Computed values

WC gives AgAuPb8 (C222) (remark: doubtful: it includes the strain energy of another functional's geometry) an energy of mixing from AuPb4 and AgPb4 in the Ccce structure of 0.427 meV/atom.